According to r2SCAN+rVV10, non-polar orthorhombic (Pbcn) Hf0.5Zr0.5O2 with Mg on 3.12% of the cation sites and Ta on 6.25% of the cation sites (stress-free, one quasi-random Zr15Hf14Ta2MgO64 cell) has a CN_eff(Ta) of 5.8, a mean interatomic distance from Ta to its bonded neighbors of 1.986 Å, a CN_eff(Hf) of 5.8, a mean interatomic distance from Hf to its bonded neighbors of 2.078 Å, a CN_eff(Zr) of 5.7 and a mean interatomic distance from Zr to its bonded neighbors of 2.093 Å.